According to RPA@r²SCAN, Ti2Si [I4/mcm] has an E_f of -0.65 eV per atom.

According to PBEsol, Cs2SrSn2Se4 [C2/m] (remark: doubtful) has a directional harmonic mean hole mass ⟨1/m_h*⟩⁻¹ of 0.551 m_e.

At the r2SCAN level, Nb3Mn5Co3Al [P3m1] shows a lattice constant a of 4.722 Å and a unit-cell parameter c of 7.716 Å.

At the r2SCAN level, neutral V_{Cd} in CdZn3Te4 [P-4m2] (32-atom supercell) shows an average outward breathing displacement of the defect's nearest neighbours of -0.215 Å and a maximum host-atom displacement of 0.217 Å.

At the optB88-vdW level, S_{P} in Y2Pt6P [C2/m] (doped with 25% sulfur) shows a density of states within about 0.4 eV of the Fermi energy of 0.408 states/eV per atom.

According to PBEsol, the (010) surface of CuHgInTe3 [Cm] (6.7 Å film) has a surface energy γ of 0.31 J/m2.

According to r2SCAN, a neutral Sn interstitial in SnGe3 [R3m] (32-atom cell) has a maximum host-atom displacement of 2.919 Å.

According to SevenNet-0 (machine-learned potential), Cu_{Pd} in PdFeTe2 [P-3m1] (1 out of 9) has a substitution energy E_sub of 0.60 eV.